Formula; Case; Method; Remark; Result
4H-silicon carbide; Si-on-C antisite defect next to substitutional As on the Si site, 4H polytype, charge 0, spin 1/2, on the hexagonal site of C and the quasi-cubic site of Si, about Cs symmetry, nucleus: C with 4 Si at 1.88 to 1.89 Å, 5.25 Å from the atom with the most spin; DD-PBE0 on HSE06 geometries; this charge is never the stable one; "¹³C isotropic hyperfine parameter a_iso 11.7 MHz; b(¹³C) (where A∥ = a + 2b) 0.18 MHz; atomic spin population (Voronoi partitioning) 0.003 electrons"
cubic diamond (carbon); substitutional S atom next to a substitutional O atom, charge +1, spin 1/2, about Cs symmetry, nucleus: C with 4 C at 1.53 to 1.55 Å, 2.34 Å from the atom with the most spin; r²SCAN on HSE06 geometries; in a test radical the isotropic part was over 25% off the all-electron value; "¹³C isotropic hyperfine parameter a_iso 22.6 MHz; b(¹³C) (where A∥ = a + 2b) 2.62 MHz"